| Crystal | Case | Theory | Remark | Result |
|---|---|---|---|---|
| elementary step SiH2Cl2* → SiH2Cl* + Cl* on NiSi(111) (Ni/Si termination) precovered with 1.9 ethylcyclopentadienyl (EtCp) per nm² | lateral cell area: 1.54 nm² | RPBE//rev-vdW-DF2 | only an estimate, as no saddle converged | activation energy of the reverse reaction from the separately adsorbed products 1.60 eV |
| decomposition of surface-bound CH3CH2OH to surface-bound CH3CH2O and H on Mo(110) with 10.7 coadsorbed CO per nm² | lateral cell area: 1.12 nm² | RPBE//rev-vdW-DF2 | - | activation energy of the reverse reaction from the separately adsorbed products 1.25 eV; change in apparent activation energy relative to the clean surface, both measured from the gas phase 1.53 eV |